Computed values

We ran DFT (r2SCAN) on Ba<sub>3</sub>HfZr<sub>2</sub>O<sub>9</sub> (space group Cmmm) (remark: doubtful) and found that its hole eff. mass (directional harmonic avg.) is 1.267 m_e.

When SrZnF<sub>4</sub> (space group P4/mmm) is calculated with PET-MAD-S 1.6 (machine-learned potential), the formation energy per atom is -3.28 eV per atom.

When Hf<sub>2</sub>WVO<sub>8</sub> (space group Cmmm) (-1% biaxial strain in the (100) plane) is calculated with DFT (PBEsol), the electronic DOS in a window of about ±0.4 eV centered on the Fermi energy is 0.495 states/eV per atom, the spin polarization P close to the Fermi level is 57.77 %, the maximum spin magnetic moment on a single atom is 1.665 μ_B, the ΔE vs. the undeformed cell is 3.845 meV atom⁻¹ and the ⟨σ<sub>∥</sub>⟩ (tension positive) is -5.439 GPa.

We ran DFT (PBE) on GeSn<sub>2</sub>N<sub>4</sub> (space group Pm) (remark: doubtful: the gap is so narrow that the bands may be inverted) and found that its hole eff. mass (directional harmonic avg.) is 1.514 m_e.

When HfTaSe<sub>4</sub> (space group P2/m) (-1.2% biaxial strain in the (100) plane) is calculated with PBE+D3(BJ), the mean atomic volume is 22.0 Å^3/atom.

We ran DFT (PBE) on GaAlAsSb (space group R3m) and found that its Voigt–Reuss–Hill shear modulus is 33.82 GPa, its VRH-averaged elastic modulus E is 84.08 GPa, its c<sub>11</sub> is 105.8 GPa, its c<sub>12</sub> is 32.10 GPa and its c<sub>13</sub> is 25.59 GPa.

When Ti<sub>4</sub>VCrC<sub>4</sub> (space group C2/m) (-2.4% biaxial strain in the (001) plane) is calculated with GFN1-xTB (tight binding), the mean atomic volume is 10.2 Å^3/atom.

We ran DFT (r2SCAN) on AgCuAl<sub>2</sub> (space group Pmm2) (+4.5% uniaxial strain along [001]) and found that its mean atomic volume is 15.1 Å^3/atom.

We ran DFT (PBE) on LiCuClBr (space group R3m) and found that its formation energy per atom is -1.08 eV per atom.

We ran HSE06@PBE on CsRbZrF<sub>6</sub> (space group P-3m1) (+1.5% uniaxial strain along [1-100], other dimensions held) and found that its computed band gap is 9.51 eV.

We ran DFT (PBEsol) on Rb2TeCl3I3 (space group R3m) and found that its ρ is 3.823 g/cm3, its mean nearest-neighbour distance is 2.919 Å, its a-axis length is 7.964 Å, its c-axis lattice parameter is 18.64 Å and its mean Rb-site bond distance (CN = 12) is 3.927 Å.

When GaAlSb<sub>2</sub> (space group F-43m) is calculated with PET-OMat-S (machine-learned potential), the Voigt–Reuss–Hill shear modulus is 28.95 GPa, the VRH-averaged elastic modulus E is 72.25 GPa, the maximum zone-centre phonon frequency ω<sub>max</sub> of the modelled cell is 322.7 cm^-1 and the E − E(P-4m2 ordering) is -0.721 meV atom⁻¹.